Computed values

formula; space group; case; functional; remark; result; observed
TiMnTe4; P-3m1; -; DFT-HSE06; -; largest local magnetic moment (spin contribution) 3.896 μ_B; -
Chevrel-phase UMo6S8; -; +3% biaxial strain in the (10-10) plane; DFT-PBEsol; doubtful: the result may have an error that comes from the set-up or the analysis; largest local magnetic moment (spin contribution) 2.078 μ_B; -
CsGdTe2; P6_3/mmc, #194; -; DSH; -; largest local magnetic moment (spin contribution) 6.975 μ_B; -
BaCaRuInO6; F-43m; -; SCAN; not the ground state; largest local magnetic moment (spin contribution) 2.004 μ_B; -
MnTe; F-43m, #216; -; DFT-HSE06; not the ground state; largest local magnetic moment (spin contribution) 4.514 μ_B; MnTe (NiAs type, P63/mmc): ordered moment 5 μB (for Mn)
inverse Heusler Mn2CoAl; F-43m; +1.8% shear strain between [110] and [001]; DFT-HSE06; doubtful; largest local magnetic moment (spin contribution) 3.727 μ_B; -
β-O; -; -; HSE06+D3(BJ); -; largest local magnetic moment (spin contribution) 0.833 μ_B; -
Na2PdNiO4; P2/m, #10; spins up-up-down; DFT-r2SCAN; -; "largest local magnetic moment (spin contribution) 1.621 μ_B; ΔE with respect to the FM-start solution 1.893 meV per Ni atom"; -
AcFeO6Br; P312, #149; -; HSE12; -; largest local magnetic moment (spin contribution) 2.029 μ_B; -
Na4Co7O16; P2_1, #4; -; DFT-HSE06; -; largest local magnetic moment (spin contribution) 2.989 μ_B; -
Cu4NiSi2S7; C2, #5; at 3 GPa; DFT-HSE06; -; largest local magnetic moment (spin contribution) 1.463 μ_B; -
Sr3NiN2O; P4/mmm, #123; on the lattice of Ba3NiN2O; DFT-r2SCAN; -; largest local magnetic moment (spin contribution) 1.112 μ_B; -
VPtAl; P6_3/mmc, #194; spins ferromagnetic; DFT-r2SCAN; doubtful; largest local magnetic moment (spin contribution) 1.979 μ_B; -
Cs3NiO2; P4_2/mnm, #136; -; mBEEF; -; largest local magnetic moment (spin contribution) 0.871 μ_B; -
ZnCuMo2O8; P-1, #2; -; PBEsol+SOC; -; "largest local magnetic moment (spin contribution) 0.563 μ_B; maximum absolute site-resolved orbital moment m_orb 0.050 μ_B"; -
K4Co7O16; P2_1, #4; -; CAM-B3LYP; -; largest local magnetic moment (spin contribution) 2.930 μ_B; -
KMnCl3; Pm-3m; -; PBEsol+SOC; -; "largest local magnetic moment (spin contribution) 4.332 μ_B; maximum absolute site-resolved orbital moment m_orb 0.004 μ_B"; KMnCl3 (orthorhombic, Pnma): ordered moment 3.78 μB (for Mn, 1.4 K)
Ce2CN2O2; P-3m1, #164; -; DFT-HSE06; -; largest local magnetic moment (spin contribution) 0.967 μ_B; -
MgAg2MnO4; P2/m, #10; -2.25% biaxial strain in the (001) plane; DFT-r2SCAN; -; "largest local magnetic moment (spin contribution) 2.639 μ_B; E_strained − E_unstrained 10.70 meV atom⁻¹; mean in-plane stress σ∥ (positive = tensile) -6.770 GPa"; -
Sc2CoSn; P4/mmm, #123; -; DFT (LDA); doubtful; largest local magnetic moment (spin contribution) 0.000 μ_B; -
La2NiSnO6; P4/mmm, #123; at 3 GPa; DFT-r2SCAN; -; largest local magnetic moment (spin contribution) 1.671 μ_B; -
Sc2V2AsP3O16; Cm; spins alternating (001) planes; DFT-r2SCAN; -; "largest local magnetic moment (spin contribution) 1.862 μ_B; total energy referenced to the ferromagnetically initialised calculation -2.91 meV per V atom"; -
CaMn2O5; Pmmn, #59; +3% uniaxial strain along [001], other dimensions held; DFT-PBEsol; -; "largest local magnetic moment (spin contribution) 2.134 μ_B; E_strained − E_unstrained 1.423 meV atom⁻¹; stress along the uniaxial loading direction (positive for tension) 1.366 GPa"; -
MnGe4S5; I4, #79; spins alternating (001) planes; DFT-HSE06; -; largest local magnetic moment (spin contribution) 4.498 μ_B; -